First-principles data

α-cristobalite SiO2(101) with 4.9 Q³ silanols/nm², O atom (in C4FeO4; bonded to C; O-C 1.15 Å; one of 2 alike) of the adsorbed product of the step Fe(CO)5 → Fe(CO)4* + CO, adsorption density 0.61 nm⁻² | HSE06 ΔSCF on r2SCAN+rVV10 geometries (remark: its lab check passed, but had no case like this; the product may have lower forms; less sure, as electrons probably drifted into a level that the hole pulls down) | O 1s binding energy (referenced to the vacuum level of the adsorbate-free surface, calibrated to one measured line): 538.55 eV | ΔBE(O 1s) vs. the substrate peak: 0.60 eV
reactant complex (RC) of the gas-phase abstraction reaction Zr(N(CH3)2)4 + CH3 → Zr(CH3NCH2)(N(CH3)2)3 + CH4, multiplicity: doublet | r2SCAN-D4//ωB97X-D3(BJ) (remark: not checked against measurements) | ΔH_298 with respect to the isolated reactants: -7.9 kJ mol⁻¹
argutite (germania), aluminum–antimony defect pair (Al(Ge)–Sb(Ge)), charge 0, atom: Al with 6 O at 1.85 to 1.92 Å, part of the defect | HSE06 ΔSCF on r2SCAN geometries (remark: such values missed their lab check, which had only other elements) | Al 2p core-level shift with respect to Al_Ge in the -1 charge state: 0.40 eV
Al2SiO5 (amorphous), reaction Al-O + H2 → Al-H + H-O of one molecule with one Al-O bond, attack at the Al of one AlO4 unit, 1.74 Å bond taken as typical, leaving O shared by 3 Al at 100° and 129° to this bond | r2SCAN on r2SCAN+rVV10 geometries (remark: not checked against measurements; a learned potential made the glass; the search is unsure in glasses with a metal) | pre-reaction complex (PRC) formation energy from the free gas molecule and the empty glass host: 1.19 eV
amorphous gallium-zinc oxide (1:5 Ga:Zn), O atom (bonded to 1 Ga and 2 Zn; to 1 Ga and 3 Zn without the defect; 3.06 Å from the defect) at an O vacancy with one H 2.8 Å away (charge -1; as H on metal; the missing O was bonded to 1 Ga and 2 Zn; the metals nearest to the vacant site are Zn at 1.5 Å, Ga at 1.6 Å, Zn at 1.9 Å, Zn at 3.2 Å and Zn at 3.5 Å) | HSE06 on r2SCAN geometries (remark: such values missed their lab check; a learned potential made the glass; metals trap two of the electrons, and in HSE06 such forms are almost never as stable as charge +1) | ¹⁷O quadrupole coupling constant (C_Q): 5.31 MHz
unsupported (001) nanosheet comprising 6 cationic layers of m-Hf0.5Zr0.5O2 (P21/c), Hf and Zr in alternate planes, 2×1 cell, bare, doped with 1 Ce for Hf per 53 Å² cell, dopants in the second cation layer at the face with the lower vacuum level before doping | r2SCAN on r2SCAN+rVV10 geometries (remark: the same calculation in r2SCAN+rVV10 missed its lab check) | Ce segregation energy relative to the film centre, negative when favourable: -0.044 eV per Ce
Ga-on-Al substitution close to the Al2O3/GaN(0001) heterointerface, 2.2 Å from the Ga-face GaN (0001) interface (interface 1) into the amorphous Al2O3, bonded to 5 O | HISS (remark: one site in one model; shallow levels aren't counted; includes a wider rearrangement of the stack) | sole stable charge state within the GaN band gap: 0.00 e
gas-phase dissociation InF3(SMe2) → InF2(SMe2) + F | CCSD(T)//ωB97X-D3(BJ) (remark: not checked against measurements) | dissociation energy at 0 K: 4.79 eV
amorphous Ga-Zn oxide (Ga:Zn = 2:1), Zn atom (bonded to 5 O at 1.94 to 2.50 Å), defect-free, quenched sample 5 | r2SCAN with semicore states (remark: such values missed their lab check; a learned potential made the glass) | ⁶⁷Zn quadrupole coupling C_Q (eQV_zz/h): 27.3 MHz
amorphous Ga-Zn oxide (Ga:Zn = 1:2), O atom (bonded to 1 Ga and 3 Zn; 3.38 Å from the defect) at interstitial H (charge -1; as a hydroxyl; nearest metals Ga at 2.3 Å, Zn at 2.4 Å, Ga at 2.6 Å, Ga at 2.7 Å and Zn at 2.8 Å) | r2SCAN meta-GGA (remark: not checked against measurements; a learned potential made the glass; it may ionize in a larger cell; metals trap two of the electrons, and in HSE06 such forms are almost never as stable as charge +1; without the cell's charged background, about 0.2 eV higher per unit of positive charge; with the core hole its sign may differ) | initial-state contribution to the O 1s binding energy shift from the average over O atoms in the defect-free film: 0.39 eV | O 1s binding energy shift without final-state effects, relative to the same atom in the absence of the defect: 0.03 eV
diamond cubic Si (Fd-3m), Zn on Si's site next to interstitial Na, charge 0, spin 1/2, about Cs symmetry, nucleus: Si with 3 Si at 2.33 to 2.40 Å, 1 Zn at 2.45 Å and 1 Na at 2.73 Å, 4.02 Å from the atom with the most spin, mean of 2 alike | DD-PBE0 on HSE06 geometries (remark: probably depends on the cell's size) | spin-up minus spin-down electron count in the atom's Voronoi cell: 0.028 electrons
Pb-doped InP (F-43m, 3.1×10²⁰ cm⁻³, 1.56% of In sites substituted), periodically arranged neutral impurities, cell dimensions from r2SCAN+rVV10 for the undoped crystal, no spin-orbit interaction | LAK on r2SCAN geometries (remark: not checked against measurements; the conduction band edge is ill-defined) | energy shift of the lowest minority-spin split CBM level relative to the undoped host: -0.259 eV | spectral wt. (lowest CB-edge sublevel, minority spin): 39 % | change in energy with doping of the next-to-lowest level split from the bottom of the conduction band, for minority spin: 0.119 eV | CBM spectral weight in the second lowest of its split levels (minority spin): 60 %